First-principles data

Co diffusion along the (11-23)[1-100] symmetric tilt grain boundary in hcp Ru; r²SCAN (remark: this method missed its lab check; may depend on the cell's width); migration barrier of the Co interstitial or interstitialcy (along [11-2-2]): 1.49 eV